crystal; space group; theory; lowest optical phonon at the zone centre (negative if imaginary) [cm⁻¹]
monoclinic SrCd5Se6; C2/m; PET-OMat-S (machine-learned potential); 30.77